Calculations on the etch step (*O)2SiF2 + FNO(g) → (*O)SiF3 + *ONO (FNO breaking the Si-O back bond; once the site has reacted with 1 HF) on amorphous SiO₂ with 4.1 × 10¹⁴ F atoms/cm² (at the silicon atom that originally has 1.56 and 1.57 Å Si-F bonds and 1.60 and 1.60 Å Si-O bonds, losing the 1.60 Å bond, 1.45 nm² per cell) with transition-state theory on HSE06-D3(BJ)//r2SCAN+rVV10 with a CCSD(T) cluster correction (remark: r2SCAN+rVV10 missed its lab check on barriers; a lower path may exist; one patch of a glass that a learned potential made; one site of one small amorphous model; the surface is metastable, as it has a lower form) yield a common logarithm of the rate in s⁻¹ per empty site for crossing the barrier from the gas at 1 Torr and 25 °C of -1.8, a common logarithm of the rate in s⁻¹ per empty site for crossing the barrier from the gas at 1 Torr and 250 °C of -0.8, a common logarithm of the rate in s⁻¹ per empty site for crossing the barrier from the gas at 1 Torr and 600 °C of 0.0, a log10 of the rate constant in s⁻¹ for reaction from the adsorbed state at 25 °C of 4.8, a log10 of the rate constant in s⁻¹ for reaction from the adsorbed state at 250 °C of 7.5 and a log10 of the rate constant in s⁻¹ for reaction from the adsorbed state at 600 °C of 8.9.